DFT results

NHNH(a) → NHN(a) + H(a) on the Ir(100) facet | rev-vdW-DF2 | length of the breaking N-H bond in the transition state: 1.45 Å | rigid-slab imaginary frequency at the first-order saddle point, given as a positive number: 1149 1/cm | net Bader charge of the adsorbate at the transition state: -0.56 e | ΔZPE‡ (forward): -0.19 eV